Computed values

| Compound | System | Theory | Remark | Result |
|---|---|---|---|---|
| TiBr3 on Al-terminated Al3Ti(110) | - | optB88-vdW//rev-vdW-DF2 | the same calculation in rev-vdW-DF2 missed its lab check; the program warned about an electronic state | energy of adsorption (negative = exothermic) -2.71 eV; formation energy relative to Ti(s), HBr(g) and H2(g) -5.69 eV |
| acetone adsorbed on bare Ir(111) | molecular adsorption, coverage 0.98 nm⁻² | rev-vdW-DF2 | the same calculation in r2SCAN+rVV10 missed its lab check | adsorption energy, defined as E(adsorbate/surface) − E(surface) − E(free adsorbate) -0.73 eV |
| F-precovered Ru(0001) (7.9 F per nm²) with adsorbed HCN | periodic surface cell of 1.02 square nanometres | RPBE//rev-vdW-DF2 | the same calculation in rev-vdW-DF2 missed its lab check on clean surfaces | energy of adsorption (negative = exothermic) -0.27 eV; change in adsorption energy relative to the clean surface (positive = weaker binding) 0.95 eV |
| Cu(acac)2 adsorbed on Al-terminated θ-CuAl2(001) precovered with 3.8 CH3 per nm² | 1.83 nm² cell, acac: acetylacetonate | optB88-vdW//rev-vdW-DF2 | the same calculation in rev-vdW-DF2 missed its lab check on clean surfaces; the surface itself rearranges; it may split as it lands; the search may have missed a lower arrangement of the layer | energy of adsorption (negative = exothermic) -4.83 eV |
| Hf(OiPr)4 adsorbed on amorphous Si3N4 with 4.3 NH2 and 4.3 NH per nm² | molecular adsorption, coverage 0.43 nm⁻² | rev-vdW-DF2//r2SCAN+rVV10 | not checked against measurements; partly dissociated, with a bond stretched by over 18%; one small patch, and a learned potential made the glass; counts from the monomer, though the vapour can be largely dimers; the surface is metastable, as it has a lower form; a bond of the surface opens | adsorption energy, defined as E(adsorbate/surface) − E(surface) − E(free adsorbate) -1.69 eV |
| RuCp2 adsorbed on bare Cu(100) | coverage 0.99 per nm², intact | r2SCAN+rVV10 | this method missed its lab check | adsorption energy, defined as E(adsorbate/surface) − E(surface) − E(free adsorbate) -0.91 eV |
| aniline adsorbed on GaN(0001), with NH2 on three in four of the top Ga atoms and NH3 on the rest | coverage 0.95 per nm², intact | rev-vdW-DF2//r2SCAN+rVV10 | not checked against measurements; the slab has an unscreened polarization field | adsorption energy, defined as E(adsorbate/surface) − E(surface) − E(free adsorbate) -0.56 eV |
| MoBr4 adsorbed on Mo(110) precovered with 5.3 Br per nm² | 1.12 nm² cell | RPBE//rev-vdW-DF2 | the same calculation in rev-vdW-DF2 missed its lab check on clean surfaces; it may split as it lands | energy of adsorption (negative = exothermic) -0.55 eV |
| CH3I adsorbed on C49 TiSi2(021) with Si termination (a < c < b setting) | - | optB88-vdW//rev-vdW-DF2 | the same calculation in rev-vdW-DF2 missed its lab check | energy of adsorption (negative = exothermic) -0.56 eV; E_form (ref. CH4(g), HI(g), H2(g)) 0.07 eV |
| pyridine adsorbed on bare α-Al2O3(0001) | molecular adsorption, coverage 0.73 nm⁻² | RPBE-D3//r2SCAN+rVV10 | - | adsorption energy, defined as E(adsorbate/surface) − E(surface) − E(free adsorbate) -1.82 eV |
| Si2H6 adsorbate on the Si termination of HfSi(210) (axis convention b < c < a) | - | optB88-vdW//rev-vdW-DF2 | the same calculation in rev-vdW-DF2 missed its lab check | energy of adsorption (negative = exothermic) -1.61 eV; energy of formation from SiH4(g) and H2(g) -1.48 eV |
| SiI3CH2CHCH2 adsorbate on a Ni/Si-terminated NiSi(010) slab (bulk axes b < a < c) | - | rev-vdW-DF2 | this method missed its lab check | energy of adsorption (negative = exothermic) -2.36 eV; E_form using CH4, SiH4, HI and H2 gases as references -1.55 eV |